Simulation summary

- second activated complex formed as HCl splits the zinc–sulfur bond of Zn(OH)(H₂O)₂-SH (a cluster mimicking ZnS) in aqueous solution, 3 further explicit waters, etchant at 1 mol/L, its parts already together, a path on which the metal first binds the new group; at this point: Zn-S breaks: B3LYP-D4/C-PCM Zn–S distance to the leaving group 3.051 Å, imaginary-mode frequency νi (magnitude) 105 1/cm